Calculated properties

Compound, Symmetry, System, Theory, Remark, Result
SnY₂Te₄, P-1, -, r2SCAN, -, calculated widest gap near the Fermi level 0.698 eV; calculated gap between filled and empty levels 0.698 eV
Cd₃Se₂Te (0 1 0), Fdd2, 19.8 Å thick film, HSE06, -, calculated band gap 1.75 eV
Ni₃Co₃Fe₂, P-1, "platinum substituting for iron, 1/8 substitution", PBEsol, -, lattice constant a 2.467 Å; lattice constant b 4.308 Å; lattice constant c 8.208 Å; mean distance from the doped site to its 12 nearest neighbours 2.523 Å; change in volume per atom 1.573 %
MnAl, Pmma, "(100) surface, 8.5 Å film", HSE06, doubtful, work function 4.70 eV
Ag₃Te, Pm-3m, -, HSE06, -, calculated band gap 0.00 eV
Al₂Nb₃C, P4₁32, "lead substituting for niobium, 1/24 substitution", r2SCAN, -, substitution energy 4.68 eV
In₂AgNb, P4/mmm, "neutral vacant indium site, 32-atom simulation cell", PBEsol, -, density of states within about 0.4 eV of the Fermi level 0.406 states/eV per atom
ZnNiCoGe (1 1 0), F-43m, 8.1 Å thick film, r2SCAN, -, mean distance to the nearest neighbour 2.438 Å; distance between the film's outermost nuclei 6.474 Å; shortest distance between two atoms 2.393 Å
AgPdLa₂Ge₂, P-6m2, "neutral vacant palladium site, 24-atom simulation cell", optB88-vdW, -, density of states within about 0.4 eV of the Fermi level 0.626 states/eV per atom
BaSr3Sb2O, I4mm, "(100) surface, 5.0 Å film", HISS, -, calculated band gap 1.22 eV
Ti2V5W5, P3m1, "Hf substituting for V (next to 2 Ti, 3 V and 9 W), 1 in 15", WC, -, density of states within about 0.4 eV of the Fermi level 1.197 states/eV per atom
YCaNaF₆, P3, "neutral vacant fluorine site (next to 1 Ca, 8 F, 1 Na and 2 Y), 27-atom simulation cell", DD-RSH-CAM, -, calculated widest gap near the Fermi level 8.214 eV; calculated gap between filled and empty levels 3.684 eV; net spin moment of the cell 1 μB; largest spin moment on one atom 0.150 μB
NaSO₂ (0 0 1), P2/c, 5.8 Å thick film, PBEsol, -, calculated band gap 2.76 eV
Zn₂CdTe₃ (1 0 0), Cmc2₁, 13.1 Å thick film, HSE06, -, surface energy 0.22 J/m2
IrBaGeO₆, P312, -, r2SCAN, not the ground state; doubtful, density of states within about 0.2 eV of the Fermi level 0.192 states/eV per atom
In₆PSb₅, Cm, "neutral vacant indium site (site 5 of 6), 36-atom supercell, elemental reference states", r2SCAN, doubtful, formation energy 2.69 eV